First-principles data

| formula | space group | system | functional | remark | electron affinity (EA) [eV] | lab value |
|---|---|---|---|---|---|---|
| ZrSiO4 | - | (110) film, about 9 Å thick, with Se for the outermost O | DFT (r2SCAN) | - | 4.05 | - |
| CaAl2Si2-type BaCd2As2 | - | (10-11)-oriented surface, film thickness 13.9 Å | DFT (r2SCAN) | - | 3.78 | - |
| NbVO5 | No. 8 | (010)-oriented surface, film thickness 3.7 Å | DFT (r2SCAN) | - | 4.61 | - |
| Si3H | - | isolated sheet | DFT (r2SCAN) | - | 3.69 | - |
| BiSbSTe2 | R3m | sheet, 3 layers | DFT (LDA) | doubtful | 4.74 | - |
| wurtzite BP | No. 186 | (10-10)-oriented surface, film thickness 11.1 Å | DFT (PBE) | - | 4.46 | - |
| Mg5ZnO6 | C2/m | (100) surface, 19.0 Å film | vdW-DF2 | - | 1.72 | - |
| Ga2Al2N3As | No. 8 | (010)-oriented surface, film thickness 8.4 Å | DFT (PBEsol) | - | 4.00 | - |
| Bi3SbTe6 | No. 8 | isolated sheet, 2-layer slab | DFT (LDA) | - | 4.68 | - |
| AgCuIn2S4 | No. 82 | (100)-oriented surface, film thickness 14.0 Å | hybrid DFT (HSE06) | - | 3.92 | - |
| Zr3Se2S4 | P-1 | sheet, 2 layers | vdW-DF-C09 | - | 5.31 | - |
| β-ZrI2 | - | isolated sheet, 1 ML | HSE06@PBE | - | 3.33 | - |
| ordered InTe0.25Se0.25S0.5 | No. 8 | isolated sheet, 2-layer slab | r2SCAN+D4 | doubtful | 4.13 | - |
| wurtzite MgSe | P63mc | (11-20) surface, 8.4 Å film | DFT (r2SCAN) | - | 3.06 | - |
| ZnSiN2 | No. 166 | (11-20)-oriented surface, film thickness 5.7 Å | DFT (PBE) | - | 4.29 | - |
| Na2HCl | - | (11-20) slab, ≈7-Å-thick layer, film plane {110} in the underlying cubic frame, outermost Cl exchanged for Br | DFT (PBE) | - | 1.72 | - |
| In5GaTe3Se3 | No. 8 | isolated sheet, 1 ML | PBE0@PBE | doubtful | 3.51 | - |
| WSiC2 | No. 160 | (11-20)-oriented surface, film thickness 6.2 Å | DFT (r2SCAN) | - | 4.57 | - |
| NaSbSeTe | No. 160 | (11-20)-oriented surface, film thickness 8.4 Å | SCAN | - | 3.48 | - |
| ordered In0.5Ga0.5Te | - | isolated sheet | DFT (r2SCAN) | - | 3.79 | - |
| monoclinic ZrO2 | - | (001)-oriented surface, film thickness 10.4 Å | DFT (PBEsol) | - | 3.53 | ZrO2 (phase not stated): electron affinity 2.5 eV |
| CdHg2SeTe2 | No. 156 | (11-20)-oriented surface, film thickness 9.2 Å | DFT (r2SCAN) | - | 4.20 | - |
| AlTaO4 | - | (001) slab, around 10 angstroms thick, outermost oxygen swapped out for tellurium | optB88-vdW | - | 4.39 | - |
| barite-type KO4Cl | - | (001)-oriented surface, film thickness 3.6 Å | PBE+D3(BJ) | - | 1.79 | - |